DFT results

TiMoSe₄ (titanium molybdenum selenide) (space group Pmma), two-dimensional (2D) nanosheet, 1 ML by PBE+D3(BJ) → energy of cleavage 0.56 J/m²
InAlN2 (space group Pmn21) by DFT-LDA → atomic volume 12.5 Å³ per atom
In₂GaAs₃ (indium gallium arsenide) (space group Cm), neutral In monovacancy (V_In), 30-atom host supercell by hybrid DFT (HSE06) → total spin magnetic moment of the cell 3 μ_B, largest local magnetic moment (spin contribution) 0.336 μ_B
SrCo2P2 (space group I4/mmm), (101) surface, 3.5 Å film by DFT (PBEsol) → largest local magnetic moment (spin contribution) 0.644 μ_B